Calculated properties

When monoclinic LuBrI$_2$ in #11 (under biaxial strain of +1.5% in the (010) plane) is calculated with r2SCAN+D3(BJ), the energy relative to the unstrained cell is 0.979 meV/atom and the mean in-plane stress, positive in tension is 0.267 GPa.
We ran r2SCAN+D4 on tetragonal B$_2$NP in #115 (uniaxially strained by -2% along [001]) and found that its energy relative to the unstrained cell is 5.358 meV/atom and its uniaxial stress, positive in tension is -9.624 GPa.
When monoclinic In$_2$ScGaN$_4$ in #8 (under biaxial strain of -2% in the (100) plane) is calculated with MACE-MPA-0 (machine-learned potential), the energy relative to the unstrained cell is 11.71 meV/atom and the mean in-plane stress, positive in tension is -8.243 GPa.
We ran PET-OMat-S (machine-learned potential) on rhombohedral Ga$_3$GdO$_6$ in #146 (uniaxially strained by -1.2% along [0001]) and found that its energy relative to the unstrained cell is 0.887 meV/atom and its uniaxial stress, positive in tension is -2.081 GPa.
When L12 Pd$_3$Fe (under biaxial strain of +1.5% in the (110) plane) is calculated with MEAM (force field), the energy relative to the unstrained cell is 4.683 meV/atom and the mean in-plane stress, positive in tension is 3.491 GPa.
When tetragonal Cu$_2$MgGeSe$_4$ in #121 (uniaxially strained by -1.5% along [001]) is calculated with PET-OMat-S (machine-learned potential), the energy relative to the unstrained cell is 0.588 meV/atom and the uniaxial stress, positive in tension is -0.525 GPa.
We ran r2SCAN+D4 on tetragonal cadmium gallate (CdGa$_2$O$_4$) in #111 (under biaxial strain of +2.4% in the (001) plane) and found that its energy relative to the unstrained cell is 7.261 meV/atom and its mean in-plane stress, positive in tension is 3.387 GPa.
When 2H-silicon carbide in #186 (uniaxially strained by -3% along [0001]) is calculated with AM05, the energy relative to the unstrained cell is 16.12 meV/atom and the uniaxial stress, positive in tension is -16.64 GPa.
We ran LDA on monoclinic CsI$_2$ in #12 (under +4.5% shear between [010] and [100]) and found that its energy relative to the unstrained cell is 0.847 meV/atom and its shear stress is 0.125 GPa.
When pyrite-type SiN$_2$ (uniaxially strained by +0.5% along [110]) is calculated with r2SCAN+D3(BJ), the energy relative to the unstrained cell is 0.478 meV/atom and the uniaxial stress, positive in tension is 4.219 GPa.
When triclinic SnCdCuAgSeS$_3$ in #1 (under biaxial strain of +1.5% in the (010) plane) is calculated with r2SCAN, the energy relative to the unstrained cell is 2.312 meV/atom and the mean in-plane stress, positive in tension is 1.050 GPa.
When orthorhombic stannous oxide (SnO) in #31 (under biaxial strain of +2% in the (001) plane) is calculated with r2SCAN+rVV10, the energy relative to the unstrained cell is 2.415 meV/atom and the mean in-plane stress, positive in tension is 1.011 GPa.
We ran PET-OMat-S (machine-learned potential) on monoclinic Al$_2$InSc$_2$N$_5$ in #12 (under biaxial strain of -1% in the (001) plane) and found that its energy relative to the unstrained cell is 2.666 meV/atom and its mean in-plane stress, positive in tension is -4.100 GPa.
When rhombohedral CdBa$_2$TeO$_6$ in #148 (+3.6% equibiaxial strain in (0001), other strain components zero) is calculated with r2SCAN, the energy relative to the unstrained cell is 30.36 meV/atom and the mean in-plane stress, positive in tension is 8.405 GPa.
When ZnSiN2 in R3m (-1.5% biaxial strain in the (10-10) plane) is calculated with PET-OMat-S+D3(BJ) (machine-learned potential), the energy relative to the unstrained cell is 5.270 meV/atom and the mean in-plane stress, positive in tension is -5.409 GPa.
We ran PBEsol+SOC on tetragonal Si$_3$GeSn$_2$ in #119 (under biaxial strain of +1% in the (001) plane) and found that its energy relative to the unstrained cell is 1.716 meV/atom and its mean in-plane stress, positive in tension is 1.058 GPa.